First-principles data

TaPt4Be3 in P4/mmm by r2SCAN => states at the Fermi level per eV per atom of its element (Ta 5d) 0.82, states at the Fermi level per eV per atom of its element (Pt 5d) 0.24
Ag2MnS3 in Cc by r2SCAN => mean Bader basin volume (Ag) 20.9 Å³, mean Bader basin volume (Mn) 12.0 Å³, mean Bader basin volume (S) 25.3 Å³
orthorhombic TlV2O4(IO3)3 in No. 46 by r2SCAN => electrons per atom (filled shells, Tl 6s) 1.9, band centre from the valence band top (filled shells, Tl 6s) -2.27 eV, electrons per atom (filled shells, Tl 6p) 0.4, band centre from the valence band top (filled shells, Tl 6p) -2.85 eV, electrons per atom (filled shells, V 3d) 2.9, band centre from the valence band top (filled shells, V 3d) -3.55 eV
tetragonal LaRu2P2 in No. 139 by r2SCAN => mean Bader basin volume (La) 21.5 Å³, mean Bader basin volume (Ru) 16.3 Å³, mean Bader basin volume (P) 17.4 Å³
TaRh3Zn2 in P4/mmm by r2SCAN => formation energy -0.56 eV per atom
trigonal NiRuTeO6 in No. 163 by HSE06 => computed band gap 1.08 eV
monoclinic Na4NiI6F in No. 8 by r²SCAN+U+rVV10 => hole mass (at 6° from [101]) 4.5 m_e, hole mass (at 3° from [10−1]) 12 m_e, hole mass (along b) 18 m_e
monoclinic In4Bi in No. 12 by r²SCAN+rVV10 => nearest neighbours (In–In) 3.09 Å, nearest neighbours (In–Bi) 3.21 Å